Q: What does PBE+D3(BJ) give for a sheet of HfZrSnSe6 in P312 (2 layers) (remark: doubtful)?
A: The work function φ is 5.68 eV.

Q: What does DFT (PBE) give for a (010)-oriented HfZr2Ni3Al3 surface in Amm2, #38 (11.8-Å-thick slab)?
A: The work function φ is 3.67 eV.

Q: What does DFT-LDA give for a (110) film of BN (about 9 Å thick, with In for the outermost B)?
A: The work function φ is 4.27 eV.

Q: What does DFT (PBEsol) give for a (010)-oriented ZrRuSi2 surface in Pmc21, #26 (7.1-Å-thick slab)?
A: The work function φ is 3.02 eV.

Task: estimate the PBE+D3(BJ) result for a two-dimensional crystal of ZnSiCS in R3m, #160 (1-layer slab) (remark: doubtful).
Answer: work function φ 3.79 eV

Q: What does DFT (PBEsol) give for a (110)-oriented ordered Zr0.5Ti0.5N surface in P4/mmm, #123 (6.6-Å-thick slab)?
A: The work function φ is 2.49 eV.

Task: estimate the DFT (PBE) result for a (11-20)-oriented TaSiC2 surface in R3m, #160 (8.0-Å-thick slab).
Answer: work function φ 4.08 eV

Task: estimate the DFT-LDA result for the (010) surface of IrPtGe2 in Pmc21 (18.8 Å film).
Answer: work function φ 5.10 eV

Q: What does DFT (PBEsol) give for the (100) surface of TiNbGeSi3 in C2 (8.4 Å film)?
A: The work function φ is 4.35 eV.

Task: estimate the DFT (PBE) result for a (110)-oriented nickel disilicide surface in Fm-3m, #225 (15.2-Å-thick slab).
Answer: work function φ 4.63 eV
Measurements on NiSi2 (Fm-3m) find a work function of 5.03 eV.

Q: What does optB88-vdW give for a (110)-oriented film of tantalum carbide (≈8 Å thick, Ta → Zr substitution at the outermost Ta sites)?
A: The work function φ is 3.49 eV.

Task: estimate the DFT (PBEsol) result for a (10-10)-oriented gold monosulfide surface in P63mc, #186 (9.9-Å-thick slab).
Answer: work function φ 5.65 eV